Calculated properties

r2SCAN+rVV10 gives the (103) surface plane of tetragonal Sr2Bi (I4/mmm) (outermost layer a half layer of Sr, subsurface Sr and Bi) an outer atoms move out from slab middle (Sr) of 0.52 Å.
HSE06 hybrid DFT gives the (310) surface plane of tetragonal ZnCN2 (I-42d) (outermost layer Zn, subsurface N, a half layer of C2N4, C, Zn, N and Zn, from the bulk band edges) an electron affinity of 1.8 eV.
r2SCAN with HSE06 band edges gives interstitial H in wurtsalt ZnZrN2 (P3m1) (in the growth that favours it most) a formation energy with Fermi level at valence band top (charge +1) of -0.74 eV and a formation energy with Fermi level at valence band top (charge -1) of 3.86 eV.
r2SCAN meta-GGA predicts that a random alloy of Sr(O1−xNx)2 (x = 0.25) (I4/mmm) has a volume of 15 Å³/atom.
r2SCAN meta-GGA predicts that the (100) surface plane of tetragonal Sr2Pt4Ga3Al (P-4m2) (outermost layer SrPt2GaAl, subsurface SrPt2Ga2 and, on the other side, outermost layer SrPt2Ga2, subsurface SrPt2GaAl) has a mean surface energy of 1.03 J/m² and a mean tensile surface stress averaged over directions of 1.4 N/m.
HSE06 hybrid DFT gives Be_Ga-S_O in β-Ga2O3 (remark: S_O(+4) may not be converged; the host may rearrange around S_O(+4)) a binding energy (positive if they attract) (Fermi level at the host's own trapped hole's level) of 1.45 eV.
r2SCAN meta-GGA gives the (112) surface plane of tetragonal BaPdSn3 (I4mm) (outermost layer Pd, subsurface BaSn2 and, on the other side, outermost layer Sn, subsurface BaSn2) a mean surface energy of 0.63 J/m² and a mean tensile surface stress averaged over directions of 0.4 N/m.
r2SCAN meta-GGA gives Vac_Si^× in FeB-type HfSi (silicon chemical potential at its upper limit) a formation energy of 2.7 eV.
r2SCAN+rVV10 gives Vac_Te^× in 1T-SiTe2 (P-3m1) (tellurium chemical potential at its upper limit) a formation energy of 0.6 eV.
HSE06 hybrid DFT predicts that interstitial W in cubic Sc2O3 (Ia-3) (remark: further charges may be stable) has a zero phonon line (hole capture at charge +2) of 2.97 eV, a relaxation energy (hole capture at charge +2) of 0.82 eV, a mean phonon energy (hole capture at charge +2) of 73 meV, a lower bound on the Huang Rhys factor (hole capture at charge +2) of 11.3, a classical barrier to nonradiative capture (hole capture at charge +2) of 1.40 eV and an emission peak if radiative (hole capture at charge +2) of 2.15 eV.
r2SCAN meta-GGA predicts that dilute Y_Ta in tetragonal Ta3B2 (P4/mbm) (remark: with a chemical potential of -0.17 eV for the replaced atom) has a heat of solution from its element of 2.74 eV.
HSE06 hybrid DFT gives the (110) surface plane of normal spinel Mg2TiO4 (outermost layer a half layer of MgO2, subsurface MgTiO2, from the bulk band edges) an electron affinity of 1.8 eV.